Crystal; Functional; Ideal work of separation [J m-2]; Shortest interatomic distance across the interface [Å]; Interface dipole potential step ΔV [eV]
P41212 TeO2(110) on C2/c LuNbO4(010); r²SCAN+rVV10; 0.74; 2.03; -1.45
F-43m AlSb(110) on R-3 Ba2BiSbO6(10-14); r²SCAN+rVV10; 1.38; 1.76; 0.84